First-principles data

| Crystal | Symmetry | System | Method | Remark | Result |
|---|---|---|---|---|---|
| InAl2NAs2 | Cm | Si substituting for N, 1 in 6 | r²SCAN | - | length of lattice vector a 12.81 Å; unit-cell edge length b 3.776 Å; c 5.439 Å; average distance from the impurity site to the 4 nearest atoms 2.450 Å; ΔV_atom/V_atom 3.799 % |
| Fr₂RbScF₆ | Fm3̄m | point defect Zr_{Sc}, 1 out of 4 | r²SCAN | - | length of lattice vector a 9.499 Å; average distance from the impurity site to the 6 nearest atoms 2.096 Å; ΔV_atom/V_atom 1.784 % |
| Y₅Zn | P4/mmm | - | GGA-PBEsol | - | length of lattice vector a 3.518 Å; c 13.50 Å; density ρ 5.069 g/cm³; avg. NN distance rNN 3.268 Å; shortest interatomic contact 3.032 Å |
| Nb4Mo3Fe | Pmmm | Cr substituting for Mo (14-fold site), 1 in 12 | GGA-PBEsol | - | length of lattice vector a 3.157 Å; unit-cell edge length b 4.455 Å; c 8.876 Å; average distance from the impurity site to the 14 nearest atoms 2.886 Å; ΔV_atom/V_atom -0.772 % |
| chalcopyrite copper gallium diselenide | - | point defect Sc_{Cu}, 1 out of 8 | r²SCAN | - | length of lattice vector a 5.674 Å; c 11.29 Å; average distance from the impurity site to the 4 nearest atoms 2.572 Å; ΔV_atom/V_atom 3.997 % |
| GeSc₂Te₄ | I4̄m2 | - | r²SCAN | - | length of lattice vector a 5.911 Å; c 11.71 Å; density ρ 5.462 g/cm³; avg. NN distance rNN 2.909 Å; shortest interatomic contact 2.887 Å |
| WAlO₄ | Cmmm | point defect B_{O} (next to 1 Al and 2 W), 6.25% B doping | r²SCAN | - | length of lattice vector a 6.322 Å; unit-cell edge length b 6.733 Å; c 2.901 Å; average distance from the impurity site to the 3 nearest atoms 2.016 Å; ΔV_atom/V_atom 3.986 % |
| Ca2LaFeO6 | R-3 | Co substituting for Fe, 1 in 4 | r²SCAN | not the ground state | length of lattice vector a 5.828 Å; c 13.42 Å; average distance from the impurity site to the 6 nearest atoms 1.865 Å; ΔV_atom/V_atom -0.163 % |
| Sr₃Si₅ | P31m | - | r²SCAN | - | length of lattice vector a 7.192 Å; c 4.548 Å |
| Ta₂NbMo₂S₁₀ | P1 | point defect I_{S} (site 5 of 10), 1 out of 20 | r²SCAN+D3(BJ) | - | length of lattice vector a 3.286 Å; unit-cell edge length b 6.457 Å; c 14.33 Å; average distance from the impurity site to the 3 nearest atoms 2.826 Å; ΔV_atom/V_atom 3.232 % |
| ordered PtS₀.₈Se₁.₂ | P3m1 | - | r²SCAN+D3(BJ) | - | length of lattice vector a 3.657 Å; c 25.88 Å |
| YZr₄Ru₅ | P4/mmm | - | r²SCAN | - | length of lattice vector a 3.281 Å; c 16.52 Å; density ρ 8.956 g/cm³; avg. NN distance rNN 2.809 Å; shortest interatomic contact 2.759 Å |